{"compound": "amorphous SiO₂ network", "system": "one HCl molecule", "method": "transition-state theory on PBE0-D3(BJ) on r2SCAN+rVV10 geometries", "remark": "not checked against measurements; a learned potential made the glass; uncertain by an order of magnitude or more; a real film may be far more permeable", "log10 of the permeation coefficient in mol/(m·s·Pa) (low-pressure limit, 200 °C, median of 5 cells)": -29.0, "log10 of the permeation coefficient in mol/(m·s·Pa) (low-pressure limit, 400 °C, median of 5 cells)": -24.9, "log10 of the permeation coefficient in mol/(m·s·Pa) (low-pressure limit, 900 °C, median of 5 cells)": -20.6}